Calculated properties

We ran RPBE//rev-vdW-DF2 on MoCp(CO)2(NO) adsorbed on Mo(110) precovered with 4.6 H per nm² (A = 1.75 nm²) (remark: the same calculation in rev-vdW-DF2 missed its lab check on clean surfaces) and found that its adsorption energy ΔE_ads (exothermic negative) is -3.42 eV.